Simulation summary

Compound	Symmetry	Case	Functional	Remark	Substitution energy [eV]
Cu2CdSiS4	Pmn21	Ge substituting for Cd, 1 in 4	PET-OMAD-S (machine-learned potential)	-	1.32
Ca5P8	C2/m, monoclinic	potassium incorporated on the calcium sublattice (site 1 of 3), 1/10 substitution	DFT-PBEsol	-	2.76
WTi3Si8	C222, orthorhombic	germanium incorporated on the silicon sublattice (next to 9 Si, 4 Ti and 1 W), 1/16 substitution	DFT-PBEsol	-	0.45
NiWP	P31m, trigonal	sulfur incorporated on the phosphorus sublattice (3-fold site), 1/9 substitution	TM	doubtful: it includes the strain energy of another functional's geometry	1.80
IrSb	P6_3/mmc, hexagonal	platinum incorporated on the iridium sublattice, 1/24 substitution	DFT-r2SCAN	-	-0.46
CuCaBN	P4/nmm, tetragonal	lead incorporated on the calcium sublattice, 1/8 substitution	DFT-PBEsol	-	4.42
SnHf2GeO8	Cmm2, orthorhombic	lead incorporated on the tin sublattice, 1/4 substitution	r2SCAN+SOC	-	3.12
MoZn6	Fm-3m	Cu substituting for Zn, 1 in 24	DFT-r2SCAN	-	0.95
In4PAsSb2	I-42m, tetragonal	magnesium incorporated on the indium sublattice, 1/16 substitution	DFT-HSE06	doubtful: it includes the strain energy of another functional's geometry	0.20
SnLa5Te4	I4/m, tetragonal	yttrium incorporated on the lanthanum sublattice (next to 1 Sn and 5 Te), 1/15 substitution	optPBE-vdW	-	0.47
AgAlTe2	I-42d	Cd substituting for Ag, 1 in 8	DFT-HSE06	doubtful: it includes the strain energy of another functional's geometry	1.16
MoV2TiN4	P3m1, trigonal	tungsten incorporated on the molybdenum sublattice, 1/4 substitution	PET-MAD-S 1.6 (machine-learned potential)	-	0.18
Ca2Zn2Bi3	P-1	In substituting for Bi (next to 1 Bi, 6 Ca and 1 Zn), 1 in 12	r2SCAN+SOC	doubtful: it includes the strain energy of another functional's geometry	0.52
Ga3Al2P2As3	Cm	Pb substituting for Al (site 2 of 2), 1 in 6	DFT-r2SCAN	-	2.55
NiCaN	P4_2/mmc, tetragonal	phosphorus incorporated on the nitrogen sublattice, 1/8 substitution	PET-MAD-S 1.6 (machine-learned potential)	-	1.51
BiZn2ScO6	R3, rhombohedral	gold incorporated on the zinc sublattice (site 2 of 2), 1/8 substitution	SCAN+rVV10	doubtful: it includes the strain energy of another functional's geometry	5.04